Calculated properties

When TiNi2Si2 (P4/mbm) is calculated with PET-OMat-S (machine-learned potential), the G_Hill is 63.63 GPa, the Young's modulus (Voigt–Reuss–Hill average) is 169.7 GPa, the C11 is 314.6 GPa, the C12 is 117.1 GPa, the C13 is 99.17 GPa and the C33 is 275.0 GPa.

When PtTe3 (P4/mmm) is calculated with PET-OMAD-S (machine-learned potential), the G_Hill is 24.64 GPa, the Young's modulus (Voigt–Reuss–Hill average) is 67.57 GPa, the C11 is 117.8 GPa, the C12 is 104.3 GPa, the C13 is 36.19 GPa and the C33 is 200.1 GPa.

We ran rVV10 on BaZnAsI (R-3m) and found that its G_Hill is 12.33 GPa, its Young's modulus (Voigt–Reuss–Hill average) is 31.75 GPa, its C11 is 45.80 GPa, its C12 is 15.61 GPa, its C13 is 15.19 GPa and its C33 is 40.71 GPa.

We ran PET-OMat-S (machine-learned potential) on Cd3TiRh4 (P4/mmm) and found that its G_Hill is 53.59 GPa, its Young's modulus (Voigt–Reuss–Hill average) is 143.4 GPa, its C11 is 233.5 GPa, its C12 is 83.55 GPa, its C13 is 127.9 GPa and its C33 is 185.1 GPa.

We ran PET-OMAD-S (machine-learned potential) on AlB4P4Sb (Imm2) and found that its G_Hill is 79.98 GPa, its Young's modulus (Voigt–Reuss–Hill average) is 198.8 GPa, its isotropic Poisson ratio (VRH) is 0.243, its H_V (empirical estimate) is 12.08 GPa, its polycrystalline longitudinal elastic wave velocity v_l is 7.998 km/s and its aggregate shear-wave velocity V_S is 4.662 km/s.

We ran PET-OMat-S (machine-learned potential) on Ca4AuZn (P4/mmm) and found that its G_Hill is 15.10 GPa, its Young's modulus (Voigt–Reuss–Hill average) is 38.15 GPa, its C11 is 49.24 GPa, its C12 is 15.56 GPa, its C13 is 18.25 GPa and its C33 is 39.63 GPa.

We ran SevenNet-0 (machine-learned potential) on Hf3C2F (P-3m1) and found that its G_Hill is 90.23 GPa, its Young's modulus (Voigt–Reuss–Hill average) is 237.9 GPa, its C11 is 324.4 GPa, its C12 is 151.2 GPa, its C13 is 159.3 GPa and its C33 is 378.6 GPa.

We ran rVV10+SOC on CsRbLi4As2 (Pmm2) and found that its G_Hill is 11.51 GPa, its Young's modulus (Voigt–Reuss–Hill average) is 28.94 GPa, its isotropic Poisson ratio (VRH) is 0.258, its polycrystalline longitudinal elastic wave velocity v_l is 3.349 km/s, its aggregate shear-wave velocity V_S is 1.914 km/s and its Debye temperature from elastic constants is 213.3 K.

When MoAs2 (C2/m) (at 10 GPa) is calculated with PET-OMAD-S (machine-learned potential), the G_Hill is 101.1 GPa, the Young's modulus (Voigt–Reuss–Hill average) is 257.9 GPa, the isotropic Poisson ratio (VRH) is 0.276, the polycrystalline longitudinal elastic wave velocity v_l is 6.108 km/s, the aggregate shear-wave velocity V_S is 3.400 km/s and the Debye temperature from elastic constants is 451.6 K.

We ran PET-OMat-S+D3(BJ) (machine-learned potential) on SrCa2Se3 (P-3m1) and found that its G_Hill is 32.51 GPa, its Young's modulus (Voigt–Reuss–Hill average) is 79.98 GPa, its C11 is 89.57 GPa, its C12 is 24.71 GPa, its C13 is 33.33 GPa and its C33 is 82.70 GPa.

We ran PET-OMAD-S (machine-learned potential) on NaTlAu2Te2 (P-3m1) and found that its G_Hill is 14.38 GPa, its Young's modulus (Voigt–Reuss–Hill average) is 38.15 GPa, its C11 is 97.80 GPa, its C12 is 59.68 GPa, its C13 is 17.84 GPa and its C33 is 28.82 GPa.

When Ti4IrCu (P4/mmm) is calculated with PET-OMat-S (machine-learned potential), the G_Hill is 68.28 GPa, the Young's modulus (Voigt–Reuss–Hill average) is 176.5 GPa, the C11 is 234.5 GPa, the C12 is 92.23 GPa, the C13 is 117.0 GPa and the C33 is 165.8 GPa.